Calculated properties

low quartz (silicon dioxide), O–Ge complex (O_i–Ge_Si), most stable configuration of each charge state by r2SCAN (remark: not checked against measurements) → defect relaxation volume for q = 0 18.2 Å^3, strain derivative of the formation energy in charge state 0 under tensile biaxial strain in the (001) plane -45 meV/%, lowest slope of formation energy vs. tensile strain among defect orientations, uniaxial stress along [100], charge 0 -21 meV/%, strain sensitivity of the defect formation energy under [100] uniaxial tensile stress, signed maximum over orientations (q = 0) -17 meV/%
rhombohedral LaAlO3 in R-3c, N on O's site next to a vacancy of Al, in its lowest form at each charge by HSE06 (remark: rough, as the host's stress is far from linear; not checked against measurements) → relaxation volume of the defect with charge +1, electron chemical potential at the VBM 6.1 Å^3, relaxation volume for q = +1, E_F at the CBM 4.6 Å^3
anatase (titania), Cr in an interstitial position (Cr_i), at the global minimum of its migration energy profile by PBEsol (remark: a rival form or path lies close; not checked against measurements) → relaxation volume of the defect with charge +3, electron chemical potential at the VBM 11.0 Å^3, relaxation volume for q = +3, E_F at the CBM 7.4 Å^3
α-Al2O3 in R-3c, F on O's site next to Zn on Al's site, in its lowest form at each charge by r2SCAN (remark: not checked against measurements) → defect relaxation volume for q = 0 5.8 Å^3, strain derivative of the formation energy in charge state 0 under tensile biaxial strain in the (001) plane -161 meV/%, lowest slope of formation energy vs. tensile strain among defect orientations, uniaxial stress along [100], charge 0 -77 meV/%, strain sensitivity of the defect formation energy under [100] uniaxial tensile stress, signed maximum over orientations (q = 0) -43 meV/%
magnesia (MgO), vacancy–Sc complex (V_Mg–Sc_Mg), at the global minimum of its migration energy profile by r2SCAN (remark: not checked against measurements) → relaxation volume of the defect with charge -1, electron chemical potential at the VBM 5.3 Å^3, relaxation volume for q = -1, E_F at the CBM -4.5 Å^3
cubic scandium(III) oxide, vacancy–Hf complex (V_Sc–Hf_Sc), at the global minimum of its migration energy profile by PBEsol (remark: not checked against measurements) → relaxation volume of the defect with charge -2, electron chemical potential at the VBM 8.0 Å^3, relaxation volume for q = -2, E_F at the CBM 6.0 Å^3
alpha-calcium fluoride, Mg in an interstitial position (Mg_i), at the global minimum of its migration energy profile by r2SCAN (remark: a rival form or path lies close; an unsure charge correction; not checked against measurements) → relaxation volume of the defect with charge +2, electron chemical potential at the VBM 15.9 Å^3, relaxation volume for q = +2, E_F at the CBM 37.4 Å^3
cubic tungsten mononitride (WN) in Pm-3m, no. 221, V_W–C complex, C at a site neighboring 5 W by r2SCAN (remark: rough, from a coarse k-mesh) → trace of the relaxation volume tensor 1.4 Å^3
bixbyite In2O3 in Ia-3, Zn on In's site next to a vacancy of O, in its lowest form at each charge by r2SCAN (remark: not checked against measurements) → relaxation volume of the defect with charge +1, electron chemical potential at the VBM -2.0 Å^3, relaxation volume for q = +1, E_F at the CBM 3.4 Å^3, minimum dE_f/dε over defect orientations for biaxial tensile strain in the (001) plane, q = +1, E_F at the VBM 16 meV/%, (dE_f/dε_∥)_max over orientations, (001) biaxial strain, tension positive, q = +1, E_F = E_VBM 27 meV/%, minimum ∂E_form/∂ε over orientations, uniaxial tension along [110] with lateral relaxation, charge state +1, Fermi level at E_v -25 meV/%, maximum strain derivative of the defect formation energy over orientations, uniaxial tension along [110], charge state +1, Fermi level at the VBM 38 meV/%
baddeleyite-type hafnium dioxide, Sn–Nb complex (Sn_Hf–Nb_Hf), most stable configuration of each charge state by DD-r2SCAN (remark: not checked against measurements) → defect relaxation volume for q = 0 -1.0 Å^3
wurtzite GaN in P63mc, Ca on Ga's site next to interstitial Ga, in its lowest form at each charge by HSE06 (remark: not checked against measurements) → defect relaxation volume for q = 0 29.8 Å^3, strain derivative of the formation energy in charge state 0 under tensile biaxial strain in the (001) plane -383 meV/%, lowest slope of formation energy vs. tensile strain among defect orientations, uniaxial stress along [100], charge 0 -185 meV/%, strain sensitivity of the defect formation energy under [100] uniaxial tensile stress, signed maximum over orientations (q = 0) -79 meV/%
HfSiO4 in I41/amd, Si on Hf's site next to Ti on Hf's site, in its lowest form at each charge by r2SCAN (remark: not checked against measurements) → relaxation volume of the defect with charge +1, electron chemical potential at the VBM -16.7 Å^3, relaxation volume for q = +1, E_F at the CBM -12.7 Å^3
orthorhombic titanium disilicide (TiSi2) in Cmcm, no. 63, C in an interstitial position (C_i), energetically preferred site, C with 3 Si and 2 Ti neighbors by r2SCAN (remark: rough, from a coarse k-mesh) → trace of the relaxation volume tensor 10.7 Å^3
cassiterite (stannic oxide), Sc-for-Sn substitution (Sc_Sn), most stable configuration of each charge state by HSE06 (remark: not checked against measurements) → defect relaxation volume for q = 0 3.2 Å^3
4H-silicon carbide in P6_3mc, no. 186, Sc–C complex (Sc_Si–C_Si), most stable configuration of each charge state by HSE06 (remark: not checked against measurements) → defect relaxation volume for q = 0 4.3 Å^3, strain derivative of the formation energy in charge state 0 under tensile biaxial strain in the (001) plane -215 meV/%, lowest slope of formation energy vs. tensile strain among defect orientations, uniaxial stress along [100], charge 0 -135 meV/%, strain sensitivity of the defect formation energy under [100] uniaxial tensile stress, signed maximum over orientations (q = 0) 15 meV/%
HZO (HfZrO4) in Pc, no. 7, Ta–Al complex (Ta_Hf–Al_Hf), atomically ordered alloy, global-minimum geometry for each charge state q by r2SCAN (remark: not checked against measurements) → defect relaxation volume for q = 0 -6.0 Å^3, strain derivative of the formation energy in charge state 0 under tensile biaxial strain in the (001) plane 86 meV/%, ∂E_form/∂ε for [100] uniaxial loading with free lateral relaxation, tensile strain positive, charge 0 -16 meV/%
argutite (germanium oxide), Pd in an interstitial position (Pd_i), at the global minimum of its migration energy profile by HSE06 (remark: not checked against measurements) → relaxation volume of the defect with charge +2, electron chemical potential at the VBM 22.2 Å^3, relaxation volume for q = +2, E_F at the CBM 39.1 Å^3
hexagonal lanthanum(III) oxide, Hf–F complex (Hf_La–F_O), most stable configuration of each charge state by r2SCAN (remark: not checked against measurements) → relaxation volume of the defect with charge +1, electron chemical potential at the VBM -2.6 Å^3, relaxation volume for q = +1, E_F at the CBM -2.3 Å^3
gallium(III) arsenide (GaAs), Rh-for-Ga substitution (Rh_Ga), most stable configuration of each charge state by HSE06 (remark: the spin is unsure) → defect relaxation volume for q = 0 -3.0 Å^3, lowest (most negative or least positive) strain derivative of the formation energy among defect orientations, (001) biaxial tension, q = 0 -52 meV/%, biaxial strain coefficient of the defect formation energy ((001) plane, tensile positive), highest value over all orientations, charge state 0 49 meV/%, lowest slope of formation energy vs. tensile strain among defect orientations, uniaxial stress along [110], charge 0 -26 meV/%, strain sensitivity of the defect formation energy under [110] uniaxial tensile stress, signed maximum over orientations (q = 0) 24 meV/%
cubic hafnium mononitride (HfN) in Fm-3m, no. 225, Ar in an interstitial position (Ar_i), most stable site, Ar takes a site of N and pushes that atom out, Ar next to 4 N and 6 Hf, host N displaced off the lattice sites by r2SCAN (remark: rough, from a coarse k-mesh) → trace of the relaxation volume tensor 24.9 Å^3
tetragonal iridium dioxide (IrO2) in P4_2/mnm, no. 136, Cl in an interstitial position (Cl_i), another low-energy configuration, substitutional Cl on the O sublattice with the ejected O left off-lattice, Cl with 3 Ir and 5 O neighbors and 0.38 Å from the closest O site of the perfect crystal by r2SCAN (remark: rough, from a coarse k-mesh) → trace of the relaxation volume tensor 17.0 Å^3
BN in F-43m, interstitial As, in the lowest form on its migration path by r2SCAN (remark: a rival form or path lies close; not checked against measurements) → relaxation volume of the defect with charge -1, electron chemical potential at the VBM 24.6 Å^3, relaxation volume for q = -1, E_F at the CBM 24.1 Å^3
trigonal ditantalum nitride (Ta2N) in P-31m, no. 162, Br_i migration, at the energy maximum along the (001) in-plane migration path, 6 Ta and 4 N around Br by r2SCAN (remark: rough, from a coarse k-mesh) → trace of the relaxation volume tensor 19.4 Å^3
Si2N2O in Cmc21, C on N's site next to C on N's site, in its lowest form at each charge by r2SCAN (remark: not checked against measurements) → relaxation volume of the defect with charge +2, electron chemical potential at the VBM 2.9 Å^3, relaxation volume for q = +2, E_F at the CBM 24.1 Å^3, rate of change of the formation energy with equibiaxial tensile strain in (001), charge +2, Fermi level at the top of the valence band 115 meV/%, dE^f/dε under [100] uniaxial tension, charge state +2, E_F = E_V -27 meV/%